Simulation summary

When a CaB₂O₄(001)/TiPtGe(110) stack is calculated with r2SCAN+rVV10, the work of separation is 0.95 J/m², the shortest distance across is 1.91 Å and the interface dipole is -0.91 eV.
When W(110) on Mo-ended MoB2(0001) (rhombohedral MoB2 structure) is calculated with r2SCAN+rVV10 (remark: this method failed its lab check), the work of separation is 6.30 J/m², the work of adhesion (at most twice the metal's surface energy) is 6.30 J/m² and the contact angle is 52 degrees.
We ran r2SCAN+rVV10 on P-3m1 CaO2H2(0001) on C2/m BaBiO3(20-1) and found that its work of separation is 0.67 J/m², its shortest distance across is 1.69 Å and its interface dipole is -0.96 eV.
When bilayer NbOI2 is calculated with r2SCAN+rVV10, the work of separation is 0.249 J/m², the shear stiffness is 17.4 GPa/nm and the gap between the layers' outermost nuclei is 2.842 Å.
We ran r2SCAN+rVV10 on a HfC(100)/NbO(100) stack and found that its work of separation is 2.87 J/m², its shortest distance across is 2.22 Å and its contact potential is 1.25 eV.
We ran r2SCAN+rVV10 on a RbErO₂(101̄4)/TiO₂(101) (I4₁/amd) stack and found that its work of separation is 0.88 J/m², its shortest distance across is 1.77 Å and its interface dipole is -2.08 eV.
When a Bi₂Sn₂O₇(110)/MgH₂(100) stack is calculated with r2SCAN+rVV10, the work of separation is 1.51 J/m² and the shortest distance across is 1.75 Å.
When P-4m2 InGaP2(100) [zincblende (110)] on I-42d CdSiAs2(110) is calculated with r2SCAN+rVV10, the work of separation is 1.69 J/m², the shortest distance across is 2.28 Å and the interface dipole is 0.26 eV.
We ran r2SCAN+rVV10 on a Bi₂O₂Se(103)/Sb₂Te₃(0001) stack and found that its work of separation is 0.38 J/m², its shortest distance across is 3.20 Å and its interface dipole is 0.16 eV.
We ran r2SCAN+rVV10 on R3m InSe(0001) on Fm-3m Ar(111) and found that its work of separation is 0.11 J/m², its shortest distance across is 3.84 Å and its interface dipole is 0.05 eV.
We ran r2SCAN+rVV10 on a SrPd₅(101̄0)/Ni₃Se₂(101̄1) stack and found that its work of separation is 1.95 J/m², its shortest distance across is 2.33 Å and its contact potential is 0.66 eV.
We ran r2SCAN+rVV10 on a cubic GeTe(100)/AlAs(110) stack and found that its work of separation is 0.69 J/m², its shortest distance across is 2.53 Å and its interface dipole is -0.92 eV.
When a Hf(0001)/LuS(100) stack is calculated with r2SCAN+rVV10, the work of separation is 2.21 J/m², the shortest distance across is 2.66 Å and the contact potential is 2.23 eV.
We ran r2SCAN+rVV10 on P21/c Pd7Se2(001) on Pm-3m KMgH3(110) (remark: this method failed a lab check: work of separation) and found that its work of separation is 1.88 J/m².
When Zn(0001) bonded to C(110) (diamond structure) is calculated with r2SCAN+rVV10 (remark: this method failed its lab check), the work of separation is 2.45 J/m², the work of adhesion (at most twice the metal's surface energy) is 1.15 J/m² and the contact angle is 0 degrees.
When an AuZn(110)/InGaP₂(112) [zincblende (110)] stack is calculated with r2SCAN+rVV10 (remark: this method failed a lab check: work of separation), the work of separation is 1.49 J/m².
When a Nb₄AlC₃(0001)/RbF(100) stack is calculated with r2SCAN+rVV10 (remark: this method failed a lab check: work of separation), the work of separation is 0.59 J/m².
When Fm-3m YSe(100) on P63/mmc Cr2AlC(0001) is calculated with r2SCAN+rVV10, the work of separation is 2.35 J/m², the shortest distance across is 2.49 Å and the contact potential is -2.02 eV.
We ran r2SCAN+rVV10 on a HfSiS(001)/Ti₅Si₃(101̄0) stack and found that its work of separation is 2.65 J/m², its shortest distance across is 2.46 Å and its contact potential is 1.14 eV.
We ran r2SCAN+rVV10 on a Co₂MnGa(100)/FePt(001) stack and found that its work of separation is 6.45 J/m², its shortest distance across is 2.38 Å and its contact potential is -0.16 eV.
We ran r2SCAN+rVV10 on a ZnCN₂(110)/ZnSb(010) stack and found that its work of separation is 0.43 J/m², its shortest distance across is 2.04 Å and its interface dipole is 0.36 eV.
We ran r2SCAN+rVV10 on a Ti₃Al(0001)/Ti₂AlC(0001) stack and found that its work of separation is 4.46 J/m², its shortest distance across is 2.69 Å and its contact potential is -0.36 eV.
We ran r2SCAN+rVV10 on a rhombohedral MoS₂(0001)/InGaP₂(112) [zincblende (110)] stack and found that its work of separation is 0.27 J/m², its shortest distance across is 3.27 Å and its interface dipole is 0.07 eV.
When a hexagonal MoS₂(0001)/LaSeF(0001) stack is calculated with r2SCAN+rVV10, the work of separation is 0.22 J/m², the shortest distance across is 2.81 Å and the interface dipole is 0.21 eV.
When a TiNb₃O₆(101̄1)/HfSe₂(0001) stack is calculated with r2SCAN+rVV10, the work of separation is 0.38 J/m², the shortest distance across is 2.82 Å and the interface dipole is -0.51 eV.
When a ZnSiN₂(100)/Nb₂O₅(001) stack is calculated with r2SCAN+rVV10, the work of separation is 1.73 J/m², the shortest distance across is 1.67 Å and the interface dipole is -0.32 eV.
We ran r2SCAN+rVV10 on a Mo(110)/HfS₂(0001) stack (remark: this method failed a lab check: work of separation) and found that its work of separation is 1.66 J/m².
When a ZrNi₃(101̄0)/MgMoO₄(110) stack is calculated with r2SCAN+rVV10 (remark: this method failed a lab check: work of separation), the work of separation is 1.71 J/m².
We ran r2SCAN+rVV10 on F-43m ScPtSb(110) on Fm-3m CaF2(110) and found that its work of separation is 0.78 J/m², its shortest distance across is 2.00 Å and its interface dipole is 2.23 eV.
We ran r2SCAN+rVV10 on an InP(100)/Cu₂CdGeSe₄(001) stack and found that its work of separation is 1.37 J/m², its shortest distance across is 2.23 Å and its interface dipole is 0.31 eV.
We ran r2SCAN+rVV10 on R-3m PdCoO2(01-12) on C2/m Ni3Sn4(001) and found that its work of separation is 1.81 J/m², its shortest distance across is 1.88 Å and its contact potential is 0.73 eV.
When Pm-3m TiTc(100) on P-4m2 AlInAs2(100) [zincblende (110)] is calculated with r2SCAN+rVV10 (remark: this method failed a lab check: work of separation), the work of separation is 3.24 J/m².